First-principles data

r²SCAN predicts that PuLi₂K₂O₄ [C2/m, no. 12] has an energy above hull of 17 meV/atom, a cohesive energy of 4.51 eV/atom, a density of 5.21 g/cm³ and a formation energy with spin-orbit coupling of -2.364 eV/atom. HSE06 gives AgTiF5 [C2/c] a calculated band gap of 3.41 eV. r²SCAN predicts that La₅Si₂Sb [I4/mcm, no. 140] (remark: metallic, and in good metals electrons carry most of the heat) has a bulk over shear modulus of 2.09, a longitudinal sound speed of 3.77 km/s, a transverse sound speed of 2.04 km/s, a mean sound speed of 2.27 km/s, a Debye temperature of 217 K and a minimum lattice thermal conductivity of 0.45 W/(m K). r²SCAN predicts that Ba3H2As4O14 [C2/c] has a bulk modulus of 44 GPa.